Computed values

When NaBaHgBi [F-43m] (+1% biaxial strain in the (111) plane) is calculated with DFT (r2SCAN), the computed minimum direct band gap is 1.051 eV.
When Nb3CoBi [P21/m] is calculated with DFT (LDA) (remark: doubtful: it includes the strain energy of another functional's geometry), the ΔE$_f$ is 0.04 eV/atom.
We ran DFT (r2SCAN) on Mn$_2$FePt$_9$ [P$\bar{3}$m1, trigonal] and found that its net spin moment is 1.18 μB per atom.
We ran MS2 on CrIrGa [P3m1] and found that its net spin moment is 1.00 μB per atom.
When CsHgN$_3$O$_6$ [R3, rhombohedral] is calculated with MACE-MPA-0 (machine-learned potential) (remark: without LO-TO splitting), the highest-frequency Γ mode without LO–TO splitting is 1413 cm^-1.
We ran SevenNet-0 (machine-learned potential) on CoGe$_4$ [P3$_1$21, trigonal] (keeping the RuGe$_4$ lattice) and found that its incompressibility is 51 GPa.
When Fr2SnH6 [P-3m1] is calculated with RS-DDH, the computed minimum direct band gap is 3.058 eV.
When SrAl$_2$P$_2$ [P6$_3$/mmc, hexagonal] is calculated with DFT (r2SCAN), the directional harmonic mean hole mass ⟨1/m$_h$*⟩⁻¹ is 0.223 m0 and the median optical transition energy is 4.285 eV.
We ran hybrid DFT (HSE06) on Cs$_2$LuScS$_4$ [R$\bar{3}$m, rhombohedral] and found that its atomic volume is 26.9 A^3/atom.
We ran PBE+U on NaNi$_2$BiF$_8$ [I422, tetragonal] and found that its length of lattice vector a is 5.442 Å and its cell length c is 10.69 Å.
When MoO$_3$-II [P2$_1$/m, monoclinic] (-1.5% [100] uniaxial strain) is calculated with HSE06+BSE, the lowest direct exciton binding energy is 0.778 eV, the lowest bright exciton energy is 3.013 eV and the real part of the complex refractive index at 589 nm with excitonic effects is 2.556. When unstrained MoO3 (Pnma) is measured, the refractive index is 2.3.
When Ti$_2$Co$_5$NiAl$_4$ [I4/mmm, tetragonal] is calculated with hybrid DFT (HSE06), the ΔE$_f$ is -0.37 eV/atom.
When FeCo$_5$Cd$_2$ [I4/mmm, tetragonal] is calculated with MACE-MPA-0 (machine-learned potential), the elastic stiffness constant C$_{44}$ is 97.41 GPa, the Poisson's ratio ν$_H$ in the Hill approximation is 0.325, the aggregate compressional wave velocity V$_P$ is 5.065 km/s, the v$_t$ (polycrystal) is 2.579 km/s and the Debye temperature from elastic wave velocities is 361.3 K.
When Ta$_4$Nb$_5$ [I4/mmm, tetragonal] is calculated with hybrid DFT (HSE06), the atomic volume is 17.9 A^3/atom.
When wolframite-type MnMoO$_4$ is calculated with DFT-PBEsol (remark: not the ground state), the optical reflectance for 589 nm light is 23.31 %, the index of refraction n for 589 nm light is 2.056, the optical extinction coefficient at a wavelength of 589 nm is 1.177, the index of refraction n for 193 nm light is 1.652 and the optical extinction coefficient at a wavelength of 193 nm is 1.271. As measured, MnMoO4 (C2/m) has a refractive index of 2.11 (mean index, strongly birefringent).
When CsTaSb$_2$O$_8$ [C2/m, monoclinic] is calculated with DFT (r2SCAN) (remark: doubtful), the directional harmonic mean hole mass ⟨1/m$_h$*⟩⁻¹ is 2.551 m0.